We ran r²SCAN on ordered Ge<sub>0.7</sub>Sn<sub>0.3</sub> (Imm2) and found that its lowest zone-centre optic mode frequency (negative when imaginary) is 48.42 cm⁻¹. We ran r²SCAN on Mo<sub>2</sub>Ni<sub>4</sub>Al<sub>3</sub>Ga<sub>3</sub> (I4/mmm) and found that its lowest zone-centre optic mode frequency (negative when imaginary) is 96.48 cm⁻¹. When ordered Sn<sub>0.5</sub>Ge<sub>0.5</sub>Se<sub>2</sub> (C2/m) (+1.5% (100) biaxial strain, out-of-plane dimension fixed) is calculated with BEEF-vdW, the lowest zone-centre optic mode frequency (negative when imaginary) is 65.07 cm⁻¹. When Ti<sub>4</sub>PtLi (P4/mmm) (-2.4% (110) biaxial strain) is calculated with PET-OMat-S (machine-learned potential), the lowest zone-centre optic mode frequency (negative when imaginary) is 101.7 cm⁻¹.